When monoclinic potassium copper zinc fluoride (K3Cu2ZnF9) (space group C2) is calculated with r²SCAN+U, the per-atom electron population of the occupied K(3p) states is 6.0, the centroid of the occupied K 3p PDOS (E_VBM = 0) is -10.94 eV, the per-atom electron population of the occupied Cu(3d) states is 9.1, the centroid of the occupied Cu 3d PDOS (E_VBM = 0) is -3.07 eV, the per-atom electron population of the occupied Zn(3d) states is 9.9 and the centroid of the occupied Zn 3d PDOS (E_VBM = 0) is -3.59 eV.
When monoclinic URb2O2I4 (space group C2/m) is calculated with r²SCAN+rVV10, the per-atom electron population of the occupied Rb(4p) states is 6.0, the centroid of the occupied Rb 4p PDOS (E_VBM = 0) is -9.92 eV, the per-atom electron population of the occupied U(6d) states is 2.2, the centroid of the occupied U 6d PDOS (E_VBM = 0) is -3.68 eV, the per-atom electron population of the occupied U(5f) states is 2.8 and the centroid of the occupied U 5f PDOS (E_VBM = 0) is -2.46 eV.
We ran r²SCAN+U on monoclinic U2Rb3Ge2O11 (space group P21/c) and found that its per-atom electron population of the occupied Ge(4s) states is 0.6, its centroid of the occupied Ge 4s PDOS (E_VBM = 0) is -7.92 eV, its per-atom electron population of the occupied Ge(4p) states is 1.0, its centroid of the occupied Ge 4p PDOS (E_VBM = 0) is -4.87 eV, its per-atom electron population of the occupied O(2p) states is 4.8 and its centroid of the occupied O 2p PDOS (E_VBM = 0) is -3.08 eV.
When Zr5Co4 (space group C2/m) is calculated with r2SCAN, the per-atom electron population of the occupied Zr(4d) states is 3.1, the normalized first moment of the occupied Zr 4d projected density of states about E_F is -2.08 eV, the per-atom electron population of the occupied Co(3d) states is 7.9 and the normalized first moment of the occupied Co 3d projected density of states about E_F is -1.95 eV.
We ran r²SCAN+U+rVV10 on Ba2FeO3Br (space group P4/nmm) and found that its per-atom electron population of the occupied Br(4p) states is 5.7 and its centroid of the occupied Br 4p PDOS (E_VBM = 0) is -1.80 eV.
We ran r2SCAN on trigonal yttrium scandium tungsten oxide (YScWO6) (space group P-31c) and found that its per-atom electron population of the occupied O(2p) states is 4.9 and its centroid of the occupied O 2p PDOS (E_VBM = 0) is -1.94 eV.
We ran r2SCAN on BaAg2ZnGa (space group Imm2) and found that its per-atom electron population of the occupied Ba(5p) states is 6.0, its normalized first moment of the occupied Ba 5p projected density of states about E_F is -13.66 eV, its per-atom electron population of the occupied Ag(4d) states is 9.9, its normalized first moment of the occupied Ag 4d projected density of states about E_F is -4.93 eV, its per-atom electron population of the occupied Zn(3d) states is 10 and its normalized first moment of the occupied Zn 3d projected density of states about E_F is -7.33 eV.
We ran r2SCAN on Na2Ni2ZrS4 (space group P-1) and found that its per-atom electron population of the occupied Ni(3d) states is 8.7, its centroid of the occupied Ni 3d PDOS (E_VBM = 0) is -2.14 eV, its per-atom electron population of the occupied Zr(4d) states is 2.8, its per-atom electron population of the occupied S(3p) states is 4.9 and its centroid of the occupied S 3p PDOS (E_VBM = 0) is -4.10 eV.
We ran r2SCAN on tetragonal Co2YLa2B2N3 (space group I4/mmm) and found that its per-atom electron population of the occupied Co(3d) states is 7.9, its normalized first moment of the occupied Co 3d projected density of states about E_F is -1.54 eV, its per-atom electron population of the occupied B(2p) states is 2.2, its normalized first moment of the occupied B 2p projected density of states about E_F is -3.87 eV, its per-atom electron population of the occupied N(2p) states is 4.0 and its normalized first moment of the occupied N 2p projected density of states about E_F is -3.23 eV.
We ran r²SCAN+U on orthorhombic lithium copper rhodium fluoride (Li2CuRhF8) (space group Cmmm) and found that its per-atom electron population of the occupied Cu(3d) states is 9.1, its centroid of the occupied Cu 3d PDOS (E_VBM = 0) is -2.94 eV, its per-atom electron population of the occupied Rh(4d) states is 6.6, its centroid of the occupied Rh 4d PDOS (E_VBM = 0) is -3.39 eV, its per-atom electron population of the occupied F(2p) states is 5.6 and its centroid of the occupied F 2p PDOS (E_VBM = 0) is -3.54 eV.
We ran r2SCAN on Ti5Mn4Rh (space group P4/mmm) and found that its per-atom electron population of the occupied Ti(3d) states is 2.9, its normalized first moment of the occupied Ti 3d projected density of states about E_F is -1.85 eV, its per-atom electron population of the occupied Mn(3d) states is 5.9, its normalized first moment of the occupied Mn 3d projected density of states about E_F is -1.69 eV, its per-atom electron population of the occupied Rh(4d) states is 8.3 and its normalized first moment of the occupied Rh 4d projected density of states about E_F is -3.37 eV.
We ran r2SCAN on ScRuCuZn (space group Pmmm) and found that its per-atom electron population of the occupied Sc(3d) states is 2.0, its normalized first moment of the occupied Sc 3d projected density of states about E_F is -2.56 eV, its per-atom electron population of the occupied Ru(4d) states is 7.8, its normalized first moment of the occupied Ru 4d projected density of states about E_F is -2.13 eV, its per-atom electron population of the occupied Cu(3d) states is 9.7 and its normalized first moment of the occupied Cu 3d projected density of states about E_F is -3.50 eV.
When triclinic C16H38Cl2CuN6O8 (space group P-1) is calculated with r²SCAN+rVV10, the per-atom electron population of the occupied N(2p) states is 3.5, the centroid of the occupied N 2p PDOS (E_VBM = 0) is -5.54 eV, the per-atom electron population of the occupied H(1s) states is 0.7, the centroid of the occupied H 1s PDOS (E_VBM = 0) is -5.71 eV, the per-atom electron population of the occupied Cu(3d) states is 9.4 and the centroid of the occupied Cu 3d PDOS (E_VBM = 0) is -2.55 eV.
When triclinic C14H14Br4O5 (space group P-1) is calculated with r²SCAN+rVV10, the per-atom electron population of the occupied Br(4p) states is 5.0 and the centroid of the occupied Br 4p PDOS (E_VBM = 0) is -2.78 eV.
When CeCoGeH (space group P4/nmm) is calculated with r2SCAN, the per-atom electron population of the occupied Ge(4s) states is 1.4, the normalized first moment of the occupied Ge 4s projected density of states about E_F is -8.92 eV, the per-atom electron population of the occupied Ge(4p) states is 3.0, the normalized first moment of the occupied Ge 4p projected density of states about E_F is -2.86 eV, the per-atom electron population of the occupied H(1s) states is 1.1 and the normalized first moment of the occupied H 1s projected density of states about E_F is -4.29 eV.
We ran r²SCAN+U on MgMnVF6 (space group P42nm) and found that its per-atom electron population of the occupied Mn(3d) states is 5.1, its centroid of the occupied Mn 3d PDOS (E_VBM = 0) is -3.71 eV, its per-atom electron population of the occupied V(3d) states is 3.4, its centroid of the occupied V 3d PDOS (E_VBM = 0) is -0.75 eV, its per-atom electron population of the occupied F(2p) states is 5.8 and its centroid of the occupied F 2p PDOS (E_VBM = 0) is -6.50 eV.
We ran r2SCAN on tetragonal BaNiAuSn2 intermetallic (space group P4/nmm) and found that its per-atom electron population of the occupied Sn(5s) states is 1.6, its normalized first moment of the occupied Sn 5s projected density of states about E_F is -7.29 eV, its per-atom electron population of the occupied Sn(5p) states is 3.1 and its normalized first moment of the occupied Sn 5p projected density of states about E_F is -2.54 eV.
When C36H16N4O2 (space group P-1) is calculated with r²SCAN+rVV10, the per-atom electron population of the occupied N(2p) states is 3.3 and the centroid of the occupied N 2p PDOS (E_VBM = 0) is -5.06 eV.
When KAgHg2Cl6 (space group C2/c) is calculated with r²SCAN+rVV10, the per-atom electron population of the occupied Cl(3p) states is 5.6 and the centroid of the occupied Cl 3p PDOS (E_VBM = 0) is -2.55 eV.
When orthorhombic thallium titanium fluoride (TlTiF5) (space group Imma) is calculated with r2SCAN, the per-atom electron population of the occupied F(2p) states is 5.5 and the centroid of the occupied F 2p PDOS (E_VBM = 0) is -3.04 eV.
We ran r2SCAN on orthorhombic ytterbium palladium germanide (Yb3Pd4Ge4) (space group Immm) and found that its per-atom electron population of the occupied Ge(4s) states is 1.3, its normalized first moment of the occupied Ge 4s projected density of states about E_F is -8.92 eV, its per-atom electron population of the occupied Ge(4p) states is 2.8 and its normalized first moment of the occupied Ge 4p projected density of states about E_F is -3.00 eV.
When monoclinic GeSi2As3 (space group C2/m) is calculated with r²SCAN+rVV10, the per-atom electron population of the occupied As(4p) states is 3.4 and the centroid of the occupied As 4p PDOS (E_VBM = 0) is -3.27 eV.
When monoclinic CaAsP (space group C2) is calculated with r2SCAN, the per-atom electron population of the occupied As(4s) states is 1.7, the centroid of the occupied As 4s PDOS (E_VBM = 0) is -11.06 eV, the per-atom electron population of the occupied As(4p) states is 3.8, the centroid of the occupied As 4p PDOS (E_VBM = 0) is -3.33 eV, the per-atom electron population of the occupied P(3p) states is 3.9 and the centroid of the occupied P 3p PDOS (E_VBM = 0) is -3.47 eV.
We ran r2SCAN on YbCdPb (space group P-62m) and found that its per-atom electron population of the occupied Pb(6s) states is 1.5, its normalized first moment of the occupied Pb 6s projected density of states about E_F is -9.28 eV, its per-atom electron population of the occupied Pb(6p) states is 3.4 and its normalized first moment of the occupied Pb 6p projected density of states about E_F is -2.55 eV.
We ran r²SCAN+U on CaCuMgF6 (space group C2/c) and found that its per-atom electron population of the occupied Cu(3d) states is 9.1, its centroid of the occupied Cu 3d PDOS (E_VBM = 0) is -3.02 eV, its per-atom electron population of the occupied F(2p) states is 5.8 and its centroid of the occupied F 2p PDOS (E_VBM = 0) is -2.99 eV.
When tetragonal barium strontium tin nitride (BaSr2SnN) (space group P4/mmm) is calculated with r²SCAN+rVV10, the per-atom electron population of the occupied N(2p) states is 4.7 and the normalized first moment of the occupied N 2p projected density of states about E_F is -1.42 eV.
When monoclinic YSc3Ni2 intermetallic (space group C2/m) is calculated with r2SCAN, the per-atom electron population of the occupied Y(4d) states is 2.3, the normalized first moment of the occupied Y 4d projected density of states about E_F is -1.84 eV, the per-atom electron population of the occupied Sc(3d) states is 1.9, the normalized first moment of the occupied Sc 3d projected density of states about E_F is -1.48 eV, the per-atom electron population of the occupied Ni(3d) states is 8.8 and the normalized first moment of the occupied Ni 3d projected density of states about E_F is -2.13 eV.
When trigonal La6Ge2RuS14 (space group P3) is calculated with r2SCAN, the per-atom electron population of the occupied La(5d) states is 1.7, the per-atom electron population of the occupied La(4f) states is 0.2, the centroid of the occupied La 4f PDOS (E_VBM = 0) is -2.12 eV, the per-atom electron population of the occupied Ge(4s) states is 1.1, the centroid of the occupied Ge 4s PDOS (E_VBM = 0) is -10.76 eV and the per-atom electron population of the occupied Ge(4p) states is 2.2.
When monoclinic francium lithium iodide (Fr2Li3I5) (space group C2/m) is calculated with r²SCAN+rVV10, the per-atom electron population of the occupied I(5p) states is 5.7 and the centroid of the occupied I 5p PDOS (E_VBM = 0) is -1.01 eV.
When orthorhombic Gd2TeO6 (space group P212121) is calculated with r2SCAN, the per-atom electron population of the occupied Gd(5d) states is 1.1, the centroid of the occupied Gd 5d PDOS (E_VBM = 0) is -2.42 eV, the per-atom electron population of the occupied Gd(4f) states is 7.1, the centroid of the occupied Gd 4f PDOS (E_VBM = 0) is -2.08 eV, the per-atom electron population of the occupied Te(5s) states is 0.7 and the centroid of the occupied Te 5s PDOS (E_VBM = 0) is -8.67 eV.
We ran r2SCAN on V13Fe3 (space group Amm2) and found that its per-atom electron population of the occupied V(3d) states is 4.0, its normalized first moment of the occupied V 3d projected density of states about E_F is -1.58 eV, its per-atom electron population of the occupied Fe(3d) states is 6.8 and its normalized first moment of the occupied Fe 3d projected density of states about E_F is -2.32 eV.
We ran r²SCAN+rVV10 on monoclinic Tl2GeSe2S (space group C2/m) and found that its per-atom electron population of the occupied Se(4p) states is 4.5, its centroid of the occupied Se 4p PDOS (E_VBM = 0) is -2.02 eV, its per-atom electron population of the occupied S(3p) states is 4.5 and its centroid of the occupied S 3p PDOS (E_VBM = 0) is -2.98 eV.